DFT results

zinc-blende GaAs [F-43m], Si on Ga's site next to a vacancy of Ga, charge -1, spin 1/2, about C1 symmetry, nucleus: As with 4 Ga at 2.45 to 2.48 Å, 4.08 Å from the atom with the most spin / PBEsol on HSE06 geometries (remark: the isotropic part lacks core polarization; in a test radical the isotropic part was over 25% off the all-electron value) / Fermi contact hyperfine constant of ⁷⁵As 15.7 MHz / ⁷⁵As anisotropic hyperfine constant b (A∥ = a + 2b) 15.3 MHz